Calculated properties

formula, symmetry, case, method, remark, result
"Ir(111), with a quarter layer of O in fcc hollows (2×2)", -, "reacted PCl3 (split into Cl2P (on Ir and O) and Cl (on Ir)), coverage 0.98 per nm²", r2SCAN on r2SCAN+rVV10 geometries, other products may be lower, adsorbate-modified work function 5.67 eV
bare Ge(100) in the p(2×2) buckled-dimer reconstruction, -, surface Ge atom (bonded to 3 Ge; level with the surface's top heavy atom; one of 4 alike), r2SCAN+rVV10, -, germanium–germanium bond length 2.53 angstrom
Cu, "Fm-3m, cubic", "cleavage through a sheet of Ir on Cu sites in the (111) plane, 4.52 Ir atoms/nm² (1 per 4 primitive surface cells), charge-neutral supercell, cleaved between atomic layers 2.06 Å apart", RPBE on rescaled r2SCAN geometries, not checked against measurements, "rigid ΔW_sep per Ir atom (doped minus pure crystal) 0.38 eV; σ_max of the rigid traction–separation curve (estimated at the r²SCAN peak position) 20.4 GPa; estimated change in peak cohesive stress (σ_max − σ_max,pure)/σ_max,pure at the r2SCAN peak-traction opening 17.5 %"
otherwise clean GaN(11-20) surface, -, "reaction H2(g) + C2H5* → H* + C2H6(g) (exchange with a surface group; the molecule's H atom bonds to the surface group's C atom, and the rest of the molecule stays on the surface) at a surface Ga atom, H adsorbed on a neighbouring N atom, 1.14 nm² slab cell", ωB97M-V//r2SCAN+rVV10, not checked against measurements, energy barrier measured from the adsorbed state 1.87 eV; apparent barrier referenced to separated reactants 1.70 eV; reverse activation energy from the adsorbed products 2.16 eV; overall energy barrier including desorption (largest rise from any state to a later one) 1.87 eV
transition state of the gas-phase protolysis Mo(CH2CHCH2)Cp(CO)2 + HI → MoCpI(CO)2 + CH3CHCH2, -, singlet PES, ωB97X-D3(BJ), -, bond-forming H···C distance 1.42 angstrom; Mayer bond index for the forming H-C bond 0.35
"Hf(OiPr)4 adsorbed on Si(100)-(2×1), with one Cl on each dimer atom", -, "non-dissociative adsorption, θ = 0.42 nm⁻²", rev-vdW-DF2//r2SCAN+rVV10, "not checked against measurements; counts from the monomer, though the vapour can be largely dimers", E_ads (negative for stable adsorption) -0.72 eV
silicon nitride wet-etch step in which H2O cleaves the Si-N bond of the model cluster SiF3-N(SiH3)2 in aqueous solution, -, "extra explicit H2O: 3, medium: pure water, mechanism: associative", ωB97M-V/SMD//B3LYP-D4, this method missed its lab check; ωB97M-V's Si-N barriers are far below those from measured etch rates, gas-phase electronic term ΔE‡_gas of the Gibbs energy of activation at 25 °C -1.2 kJ/mol; continuum solvation correction ΔΔG_solv to the free-energy barrier at 25 °C -23.7 kJ/mol; ZPE correction to the activation free energy at 25 °C 3.7 kJ/mol; thermal enthalpy contribution to the Gibbs free energy of activation at 25 °C -4.1 kJ/mol; −TΔ‡S (25 °C) 56.4 kJ/mol
solid C4H9F3Si (SMILES C[Si](C)(C)C(F)(F)F), -, 2 formula units per primitive cell of the P21/m molecular crystal, PBE0-D4//rev-vdW-DF2, the same calculation in rev-vdW-DF2 missed its lab check on differences between like compounds; melting and decomposition are ignored, decadic logarithm of the saturation pressure p_sat in Pa at -100 °C 0.8; decadic logarithm of the saturation pressure p_sat in Pa at -50 °C 3.8; decadic logarithm of the saturation pressure p_sat in Pa at 0 °C 5.7; decadic logarithm of the saturation pressure p_sat in Pa at 25 °C 6.4; sublimation temperature at 1 Torr vapor pressure 192 K